At the r2SCAN+D3(BJ)-ATM level, triclinic In5SnBi2SbTe (P1) shows an energy of mixing from In5SnSb3Te and In5SnBi3Te in the P1 structure of 0.708 meV/atom.